crystal, symmetry, case, theory, photon energy at which the absorption coefficient reaches 10 μm⁻¹ [eV], R at 589 nm [%], 589 nm refractive index, extinction coefficient at 589 nm, 193 nm refractive index, extinction coefficient at 193 nm, measured
Li2HgTe2, I4/mmm, -, HSEsol, 2.909, 22.46, 2.790, 0.170, 1.743, 2.048, -
GaSb2O4Br, P4/mmm, -, M11, 8.127, 10.82, 1.980, 0.000, 2.278, 0.000, -
CaHgF4, P4/mmm, -, r2SCAN+D3(BJ), 4.594, 6.074, 1.654, 0.000, 1.659, 0.369, -
SrMg2Sb2, I4/mmm, -, MN15-L, 1.641, 42.87, 4.209, 1.528, 0.768, 2.035, -
Mg2AlNbO6, Fm-3m, -, HLE17, 3.979, 14.00, 2.196, 0.000, 1.524, 0.814, -
MgCd3O4, I4/mmm, -, DFT-r2SCAN, 2.632, 18.13, 2.453, 0.247, 1.872, 0.837, -
SrMgAlNbO6, F-43m, -, evGW0@r2SCAN, 4.958, 12.53, 2.096, 0.000, 1.590, 1.295, -
KYS2, P-3m1, -, DFT-PBEsol, 3.042, 19.76, 2.600, 0.000, 1.988, 1.815, -
Ba2AuTlO4, P4/mmm, -, rMGGAC, 3.256, 16.49, 2.367, 0.023, 1.791, 0.954, -
GaBiTe2, R-3m, -, MS0, 0.523, 76.68, 3.283, 6.162, 1.880, 1.625, -
KSrSb, P4/nmm, -, DFT-HSE06, 2.395, 25.49, 3.030, 0.158, 0.742, 1.350, -
sodium iodate, Pmn2_1, -, DFT-HSE06, 3.678, 11.79, 2.046, 0.000, 2.046, 0.917, "NaIO3 (orthorhombic, Pnma): refractive index 1.58 (at 589 nm, least principal value)"
KCaSb, P4/nmm, -, DFT-r2SCAN, 2.414, 26.54, 3.123, 0.062, 0.984, 1.108, -
LaSeCl, F-43m, -, AM05, 3.112, 21.53, 2.731, 0.000, 1.806, 1.709, -
Li2TiF6, Fm-3m, -, SCAN, 5.614, 5.200, 1.591, 0.000, 1.750, 0.827, -
LiMg2NS, P4/mmm, -, rMGGAC, 4.104, 15.82, 2.321, 0.000, 2.819, 1.523, -
LiSrP, P6_3/mmc, -, DD-RSH-CAM, 2.943, 24.97, 2.998, 0.002, 1.837, 1.587, -
Ba2MgSe3, Immm, -, DFT-r2SCAN, 3.071, 19.20, 2.560, 0.000, 2.123, 1.907, -
YAgF4, P4/mmm, -, PBE0-1/3, 9.428, 3.839, 1.487, 0.000, 1.575, 0.000, -
bismuth niobate, C2, -, DFT-r2SCAN, 3.908, 17.27, 2.422, 0.000, 1.943, 1.426, -
YSeCl, F-43m, -, AM05, 3.033, 22.44, 2.800, 0.000, 1.914, 1.360, -
Mg5CdO6, P-6m2, at the lattice parameters of Mg5ZnO6, DFT-r2SCAN, 5.371, 8.198, 1.802, 0.001, 1.863, 0.316, -
cuprous aluminate, R-3m, -, LAK, 3.018, 15.73, 2.309, 0.101, 1.896, 0.691, -
Li2SrPbAs2, P-3m1, -, DFT-r2SCAN, 1.478, 54.56, 4.960, 2.853, 1.327, 1.712, -